Calculated properties

lone aluminum atom on a free-standing one-layer 1H-MoSe2 membrane with a small pore of two neighbouring missing Se columns, at the highest point of the minimum-energy path through the sheet | r2SCAN+rVV10 | energy required to deform the sheet 0.45 eV
Al(N(CH3)2)Br2 adspecies on (110)-oriented, aluminum-terminated gamma TiAl | RPBE//rev-vdW-DF2 (remark: the same calculation in rev-vdW-DF2 missed its lab check on binding energies) | adsorption free energy in the harmonic approximation at 200 °C and 10 Pa 0.11 eV | adsorption free energy in the harmonic approximation at 300 °C and 10 Pa 0.40 eV | adsorption free energy in the harmonic approximation at 400 °C and 10 Pa 0.69 eV
vacuum-separated Hf0.5Zr0.5O2 (100) slab containing 6 cation layers and constructed from the monoclinic structure (space group P21/c), alternating Hf/Zr layers, NH substituted for O at 2 site(s) per 27 Å² cell on each side | r2SCAN+rVV10 (remark: not checked against measurements) | mean cation–anion bond length in cation layer 1 (numbered from the surface, average of the two faces) 2.119 Å | mean cation–anion bond length in cation layer 2 (numbered from the surface, average of the two faces) 2.140 Å | mean cation–anion bond length in cation layer 3 (numbered from the surface, average of the two faces) 2.136 Å
α-cristobalite SiO2(101) with 4.9 Q3 silanols (single Si-OH) per nm², reaction O-H* + TaCl5 → O-TaCl4* + HCl (first ligand exchange), surface cell area 1.63 nm² | HSE06-D3(BJ)//r2SCAN+rVV10 (remark: r2SCAN+rVV10 missed its lab check on barriers) | ΔE‡ (from the adsorbed state) 0.46 eV | saddle-point energy relative to the separated reactants -0.75 eV | barrier for the back reaction out of an intermediate 0.53 eV | ΔE‡_overall, largest rise from any state to a subsequent one, desorption step included 0.56 eV
clean NiSi(010) (Pnma setting, b the shortest axis), surface Si atom (bonded to 4 Ni and Si, and to Cl of the adsorbate; 0.1 Å above the adsorbate-free surface's top heavy atom) beside reacted MoOCl4 (split into Cl3MoO (on Ni and Si) and Cl (on Si)), adsorbed at an areal density of 0.89/nm² | PBEsol ΔSCF on r2SCAN+rVV10 geometries (remark: its lab check passed, but had no case like this; the thin slab distorts; the surface is metastable, as it has a lower form; other products may be lower) | Fermi-referenced Si 2p3/2 XPS binding energy calibrated to a single measured peak 99.95 eV | Si 2p3/2 chemical shift referenced to the substrate's own Si 2p3/2 line 0.19 eV
Ge dangling bond back-bonded to three O atoms near the GeO2/Ge(001) interface, 3.7 Å into the amorphous GeO2 from interface 2, total charge 0, reaction: Ge-H + HF → Ge-F + H2 | r2SCAN (remark: one path at one site in one model; only H's modes are counted; not checked against measurements) | zero-point vibrational energy (ZPVE) correction to the forward barrier height, with H -0.129 eV | change in forward barrier height due to zero-point energy, deuterated -0.091 eV | ΔE_ZPE,rev (H) 0.052 eV | ΔZPE‡_rev (D) 0.037 eV | zero-point vibrational energy (ZPVE) correction to the energy of reaction, with H -0.181 eV | change in reaction energy due to zero-point energy, deuterated -0.128 eV
wurtzite AlN alloyed with Be and Sn at 12.5% and 12.5% of the cation sites, respectively, stress-free, Al36Be6Sn6N48 SQS supercell, one configuration | PBEsol (remark: the same calculation in r2SCAN+rVV10 missed its lab check) | thickness-extensional coupling factor squared, k_t² 7.4 %
Mo adatom on freestanding monolayer 2H-MoS2 under 2% biaxial tensile strain | HSE06 (remark: the same atoms are lower as another defect; such values missed their lab check) | (+/0) thermodynamic transition level above the valence band edge 1.24 eV | (+/0) thermodynamic transition level below the conduction band edge 0.52 eV | absolute (+1/0) transition level (vacuum level = 0) -5.04 eV | (0/-) thermodynamic transition level above the valence band edge 1.87 eV | (0/-) thermodynamic transition level below the conduction band edge -0.12 eV | absolute (0/-1) transition level (vacuum level = 0) -4.40 eV